Calculated properties

According to DFT (PBEsol), Hf substituting for Ta in Ti2TaSi6 (C222) (1 in 4) has an energy of substitution of 0.31 eV.
At the MACE-MPA-0 (machine-learned potential) level, YTi3O6 (R3) shows an incompressibility of 184 GPa.
According to HISS, nickel at the gold position (Ni_Au) (next to 7 In and 1 Sb) in Au3In4Sb2 (P3m1) (1/12 substitution) has a D(E) averaged from about 0.4 eV below to about 0.4 eV above EF of 0.282 states/eV per atom.
At the r2SCAN meta-GGA level, arsenic at the phosphorus position (As_P) in Mg2Cu3P (P63/mmc) (1/6 substitution) shows a cell parameter a of 4.988 angstrom, a c-axis lattice parameter of 7.779 angstrom, an average bond length at the dopant site (6 nearest neighbors) of 2.503 angstrom and a per-atom volume change ΔV/V0 of 0.996 %.
At the DFT-LDA level, cadmium at the magnesium position (Cd_Mg) in SrMgAl4 (P-3m1) (1/9 substitution) (remark: doubtful) shows a D(E) averaged from about 0.4 eV below to about 0.4 eV above EF of 0.503 states/eV per atom.
At the HSE06 hybrid DFT level, a (100) slab of Ca3Ag2 (P4/mbm) (film 16.0 angstroms in thickness) (remark: doubtful: it includes the strain energy of another functional's geometry) shows a γ_surf of 0.64 J m⁻².
At the WC level, a 2D form of ordered In0.5Ga0.5Cl3 (remark: doubtful: it includes the strain energy of another functional's geometry) shows an alloy formation energy referenced to the corresponding InCl3 and GaCl3 sheets of 4.191 meV per atom.
According to DFT (PBEsol), a neutral boron interstitial (B_i) in Mg3Pt3In2 (P63/mcm) (cell size N_atoms = 32) has a D(E) averaged from about 0.4 eV below to about 0.4 eV above EF of 0.341 states/eV per atom.
According to HSE06 hybrid DFT, calcium at the scandium position (Ca_Sc) (site 2 of 2) in ordered Sc0.5In0.25Al0.25N (P4mm) (1/8 substitution) has a computed maximum bandgap in the neighbourhood of the Fermi energy of 1.557 eV and a computed occupied-unoccupied gap of 0.000 eV.
At the PBEsol+U level, the (001) surface of wolframite-type InVO4 (P2/c) (4.9 Å film) (remark: doubtful: it includes the strain energy of another functional's geometry) shows a γ_surf of 0.91 J m⁻².
According to DFT (PBEsol), a (010) slab of BiIn3Se6 (P21/m) (film 6.2 angstroms in thickness) has an ionization energy of 5.26 eV.
According to DFT-LDA, neutral interstitial magnesium (Mg_i) in Mg2Zr4CN (P-3m1) (cell size N_atoms = 32) has a D(E) averaged from about 0.4 eV below to about 0.4 eV above EF of 0.625 states/eV per atom.